When Ru2Ta4C3N3 in P-62m (ε_biax = -3% in the (10-10) plane) is calculated with PBEsol, the density of states within about 0.4 eV of the Fermi level is 0.509 states/eV per atom, the energy relative to the unstrained cell is 44.34 meV/atom and the mean in-plane stress, positive in tension is -23.24 GPa.